DFT results

DFT-PBE run on La2NiAl8 [P4/mmm], shear strain of +3.38% between the [001] and [110] directions finished: average distance from each atom to its closest neighbor = 2.808 angstrom, d_min(Al–first shell) = 2.515 angstrom, maximum distance from Al to its first-shell neighbors = 3.254 angstrom
rev-vdW-DF2 run on ZnSnS2 [P4mm], on the lattice of CdSnS2 finished: average distance from each atom to its closest neighbor = 2.591 angstrom, average nearest-neighbor distance at the 4-coordinate Zn site = 2.513 angstrom